First-principles data

With DFT-r2SCAN, we obtain for a (101)-oriented surface of iridium molybdenum oxide (IrMoO6) (P21/c) a surface formation energy of 0.61 J/m2. With r2SCAN+rVV10, we obtain for a (10-13)-oriented surface of Hg3AsSe4I (P63mc) (remark: may be polar) a surface formation energy of 0.39 J/m2. Calculations on the (11-20) surface of ScNi5 (P6/mmm) with DFT-r2SCAN yield a surface formation energy of 2.18 J/m2. Calculations on a (100)-oriented surface of V4BS8 (F-43m) with DFT-r2SCAN yield a surface formation energy of 0.45 J/m2. Calculations on a (001)-oriented surface of lithium aluminum hydride (LiAlH4) (P21212) with DFT-r2SCAN yield a surface formation energy of 0.49 J/m2. With r2SCAN+D4, we obtain for the (102) surface of Ag2HgGeTe4 (I-42m) a surface formation energy of 0.34 J/m2. With DFT-r2SCAN, we obtain for a (102)-oriented surface of NaSbN2 (I-42d) (remark: may be polar) a surface formation energy of 1.03 J/m2. With DFT-r2SCAN, we obtain for the (100) surface of Be2GaAl5Si2N10 (P21) a surface formation energy of 2.08 J/m2. Calculations on a (0001)-oriented surface of MnFeAl intermetallic (P63/mmc) with DFT-r2SCAN (remark: perhaps lowered by a distortion) yield a surface formation energy of 1.91 J/m2. Calculations on a (11-2)-oriented surface of titanium chromium cobalt silicide (Ti3CrCo4Si4) (Pm) with DFT-PBEsol yield a surface formation energy of 2.62 J/m2. Calculations on the (011) surface of Mn22GaB6 (Imm2) with DFT-r2SCAN yield a surface formation energy of 1.82 J/m2. Calculations on a (105)-oriented surface of Tc2Al intermetallic (I4/mmm) with DFT-r2SCAN yield a surface formation energy of 2.97 J/m2. Calculations on a (103)-oriented surface of potassium silver manganese telluride (KAgMnTe2) (P4/nmm) with r2SCAN+rVV10 yield a surface formation energy of 0.39 J/m2. Calculations on a (0001)-oriented surface of AgCdTeI (P3m1) with r2SCAN+rVV10 yield a surface formation energy of 0.37 J/m2. With DFT-r2SCAN, we obtain for a (101)-oriented surface of LiCdZnInTe4 (I-4) a surface formation energy of 0.36 J/m2. With r2SCAN+rVV10, we obtain for a (100)-oriented surface of MgB2C2 (Pbcn) (remark: may be polar) a surface formation energy of 1.85 J/m2.